Calculated properties

- tetragonal NbAu (P4/mmm): MS2 E_form -0.18 eV/atom
- Ba4PbO5 (I4), +1% biaxial strain in the (001) plane: PBEsol frequency of the lowest Γ-point optical mode (negative values denote imaginary frequencies) -71.03 cm-1, mean clamped-ion dielectric constant 4.995, directionally averaged long-wavelength refractive index 2.235, optical birefringence (extraordinary minus ordinary) -0.040
- monoclinic KLiSnS2 (C2/m), 2 GPa: PBEsol atomic volume 23.4 Å³/atom
- orthorhombic MnAlSn (Pnma), under biaxial strain of +1.6% in the (001) plane: r²SCAN atomic volume 15.5 Å³/atom
- monoclinic ordered MgBr0.5I1.5 (Pm), +3% uniaxial deformation along [010]: HSE06+D3 atomic volume 33.9 Å³/atom
- trigonal SiGe4C (P3m1), 3 GPa: r²SCAN volumetric change -3.059 %
- tetragonal CaMgSF2 (P4mm): AM05 average electron effective mass 0.41 m0
- trigonal ordered ZrSSe0.5Te0.5 (P3m1): rev-vdW-DF2 near-Fermi-level density of states (DOS, window half-width ≈ 0.2 eV) 0.226 states/eV per atom, polycrystalline shear modulus in the Voigt-Reuss-Hill approximation 22.02 GPa, Young's modulus (Voigt–Reuss–Hill average) 54.57 GPa, second-order elastic constant C11 105.9 GPa, second-order elastic constant C12 24.65 GPa, second-order elastic constant C13 12.20 GPa
- orthorhombic ordered Ga0.5Al0.5BP2 (Amm2): PBEsol frequency of the lowest Γ-point optical mode (negative values denote imaginary frequencies) 99.82 cm-1
- tetragonal IrAu3 (I4/mmm), keeping the IrPt3 lattice: r²SCAN near-Fermi-level density of states (DOS, window half-width ≈ 0.2 eV) 0.894 states/eV per atom, mean Fermi velocity ⟨v_F⟩ 3.322 10⁵ m/s, free-carrier plasma energy averaged over all directions 5.222 eV, basal-plane Drude plasma energy ħω_p 5.566 eV, c-axis Drude plasma frequency 4.455 eV, orientation-averaged ρλ product 9.570 10⁻¹⁶ Ω m²
- trigonal WTiC (P-3m1): r2SCAN+SOC atomic volume 12.6 Å³/atom
- tetragonal MgHfGa2 (P4/mmm): r²SCAN E_form -0.36 eV/atom
- tetragonal Na2TlPS4 (I-42m): PET-OMat-S (machine-learned potential) polycrystalline shear modulus in the Voigt-Reuss-Hill approximation 5.78 GPa, Young's modulus (Voigt–Reuss–Hill average) 16.08 GPa, second-order elastic constant C11 46.18 GPa, second-order elastic constant C12 16.93 GPa, second-order elastic constant C13 17.56 GPa, second-order elastic constant C33 28.59 GPa
- tetragonal ordered Cd0.8Hg0.2Te (I-4): Stillinger-Weber (force field) atomic volume 33.9 Å³/atom
- Sr2Sc3InO8 (Cm), +1.5% biaxial strain in the (100) plane: SevenNet-0 (machine-learned potential) (remark: without LO-TO splitting) highest phonon wavenumber at q = 0 (without LO–TO splitting) 614 cm-1
- WMoRu2 (I4/mmm): LAK atomic volume 15.2 Å³/atom
- AcCuF6 (C2/m), at 10 GPa: HSE06 magnetic moment per atom 0.00 μB per atom
- monoclinic ordered In0.25Al0.75As0.75P0.25 (Pm): PET-MAD-S 1.6 (machine-learned potential) (remark: without LO-TO splitting) highest phonon wavenumber at q = 0 (without LO–TO splitting) 389 cm-1
- rhombohedral Lu2B (R-3m), keeping the Gd2B lattice: PBEsol mean nearest-neighbor separation 2.522 Å, average distance from the Lu site to its 3 nearest neighbors 2.522 Å
- tetragonal Nb3FeRh2 (P4/mmm): PET-OMat-S (machine-learned potential) E_form -0.25 eV/atom
- SrAg2GeS3Se (P1): HISS atomic volume 23.4 Å³/atom
- orthorhombic TiTa3Si2 (Fmm2), under biaxial strain of +1.5% in the (001) plane: PBEsol near-Fermi-level density of states (DOS, window half-width ≈ 0.2 eV) 0.621 states/eV per atom, total energy per atom referenced to zero strain 8.838 meV per atom, direction-averaged in-plane stress σ_ip (positive for tension) 5.842 GPa
- Ru3Pt2Ni (P4/mmm): mBEEF atomic volume 13.2 Å³/atom
- In3GaSbAs3 (Amm2), +3.6% biaxial strain in the (100) plane: r²SCAN (remark: without LO-TO splitting) highest phonon wavenumber at q = 0 (without LO–TO splitting) 209 cm-1
- trigonal Pd3AgCu2 (P-3m1), applied [11-20]–[0001] shear of +3.6%: HSE06 near-Fermi-level density of states (DOS, window half-width ≈ 0.2 eV) 0.317 states/eV per atom, total energy per atom referenced to zero strain 2.482 meV per atom, shear stress τ 1.584 GPa
- hexagonal IrRuGe (P-62m): r²SCAN atomic volume 14.6 Å³/atom
- tetragonal AlHfTaO6 (P4_2nm): r²SCAN frequency of the lowest Γ-point optical mode (negative values denote imaginary frequencies) 55.59 cm-1, mean clamped-ion dielectric constant 4.370, directionally averaged long-wavelength refractive index 2.091, optical birefringence (extraordinary minus ordinary) 0.116
- LaAlH6 (Fm-3m): HSE06 E_form -0.14 eV/atom
- rhombohedral Si2Al3 (R-3m): HISS near-Fermi-level density of states (DOS, window half-width ≈ 0.2 eV) 0.320 states/eV per atom
- TaVIr2O8 (Immm): PBEsol v_L (polycrystal) 6.393 km/s, transverse elastic wave velocity in the polycrystal 3.111 km/s, Debye temperature (elastic) 472.6 K
- cubic YScPdCu (F-43m): r2SCAN+D3(BJ)-ATM atomic volume 19.1 Å³/atom
- trigonal HIrS2 (P3m1): r²SCAN computed smallest valence-to-conduction band gap at the same k-point 1.927 eV